Simulation summary

When Na6Al2AsP3 (space group Cm) is calculated with HSE06 (remark: doubtful: it includes the strain energy of another functional's geometry), the energy relative to the composition-weighted average of Na3AlAs2 and Na3AlP2 in their Ibam forms is 0.898 meV per atom.